NaNb6O5(BO3)2 (P-3m1) by r²SCAN → volume per atom 12 Å³ per atom
La2NS (R-3m) by r²SCAN → mass per unit volume 6.15 g/cm³, decomposition energy (negative if stable) 5 meV atom⁻¹, cohesive energy 5.89 eV/atom, total density of states (TDOS) at EF 0.40 per eV per atom
Ti₇Al₁₃ (Pmmm), hydrogen interstitial defect (Hᵢ) by r²SCAN → binding energy of a single interstitial H atom 0.97 eV, partial atomic volume of a single added H atom 0.4 Å³, difference in total cell magnetic moment (with minus without one interstitial H atom) 0.28 μ_B
Li3Pr4ScMo8O32 (C2) by r2SCANh → mass per unit volume 5.18 g/cm³, decomposition energy (negative if stable) 52 meV atom⁻¹
Ca2FeGaO6 (P21/c) by r2SCAN+rVV10 → maximum on-site magnetic moment 2.37 μ_B, magnetisation μ0M 0.00 T, energy by which FM order is favored over the best competing order -12 meV per magnetic atom
Sr₂₇O₂₆ (Fm3̄m) by HSE06 → volume per atom 18 Å³ per atom
Zn₁₃TiO₁₄ (P1) by r²SCAN → volume per atom 12 Å³ per atom
(311)-oriented potassium bismuthate surface (Fd3̄m) by r²SCAN (remark: may be polar) → γ_surf 0.8 J m-2
CaHg₂Cd₂O₄(OH)Cl (C2/m) by r2SCAN+rVV10 → E_f -1.3 eV/atom
chalcopyrite-type BeSiP₂, hydrogen interstitial defect (Hᵢ) by the study of a defect (r2SCAN, against HSE06's band edges) → formation energy of the defect with the Fermi level at mid-gap, under growth conditions that favour it 1.87 eV
(0001)-oriented AgTaW₃S₈ surface (P6₃/mmc) by r²SCAN (remark: may be polar) → γ_surf 0.3 J m-2
CrVO4-type indium orthophosphate (Cmcm) by a search for surface states (r2SCAN) → calculated portion of the bandgap spanned by surface states 0.19 eV, calculated extent of occupied surface states into the band gap 0.17 eV, calculated extension of empty surface states into the gap from the conduction band edge 0.03 eV
Ge2TeSe (P2/m) by r²SCAN → volume per atom 28 Å³ per atom
(110)-oriented ZnAu₂SiSe₄ surface (I4̄) by r²SCAN (remark: perhaps lowered by a distortion) → γ_surf 0.2 J m-2
Ca3Mg2Te5 (P63/mmc) by r²SCAN → electronic contribution to the dielectric constant from r2SCAN 6.46
tetragonal strontium hafnium oxide (I4/mcm) by r²SCAN → mass per unit volume 7.63 g/cm³, decomposition energy (negative if stable) 7 meV atom⁻¹, cohesive energy 6.98 eV/atom [observed: SrHfO3 (orthorhombic perovskite, Pnma): density 7.6 g/cm³]
ferrous tungstate (P1̄) by r2SCAN+U → OER overpotential 1.20 V, Gibbs free energy change for converting adsorbed OH to adsorbed O 2.43 eV, OH adsorption free energy 0.75 eV
HfSn₂O₆ (Pmmm) by HSE06 → calculated bandgap energy 3.3 eV
In₁₄CrGe₆S₂₈ (P1̄) by r2SCANh → E_f -0.6 eV/atom
Bi2MgTe4 (R-3m) by r2SCAN+rVV10 → E_f -0.5 eV/atom
(112̄3)-oriented Ti₆ON surface (P3̄1c) by r²SCAN → workfunction 3.5 eV
LiAgScInO4 (P21/m) by r²SCAN → net spin moment 0.0 Bohr magnetons per atom
Ti₅N₂ (C2/c) by r²SCAN → mass per unit volume 4.83 g/cm³, decomposition energy (negative if stable) 30 meV atom⁻¹, cohesive energy 5.93 eV/atom, total density of states (TDOS) at EF 0.52 per eV per atom
VS (Pmmn) by r2SCAN+rVV10 → flatness of the Wulff polyhedron 1.05
(010)-oriented TiInB surface (Cmcm) by r²SCAN → γ_surf 0.3 J m-2
InTi₄N₃ (P6₃/mmc) by r²SCAN → net spin moment 0.0 Bohr magnetons per atom
LiPr2Ni2 (P4/mbm) by RPBE → N adsorption energy (RPBE) -0.83 eV
Na₂NbO₂(AsO₄) (C2/c) by r²SCAN → volume per atom 14 Å³ per atom
tetragonal diarsenic pentoxide by HSE06 → calculated min. direct gap 3.69 eV, calculated fundamental gap including spin–orbit effects 3.69 eV
Sc15VRu8OsPt7 (R3m), (0001) surface by PBEsol → γ_surf 2.1 J m-2
Bi2O3 (Fd-3m), (331) surface by r2SCAN+rVV10 → γ_surf 0.3 J m-2
Ta₄NiRuC (F4̄3m) by r²SCAN → E_f -0.5 eV/atom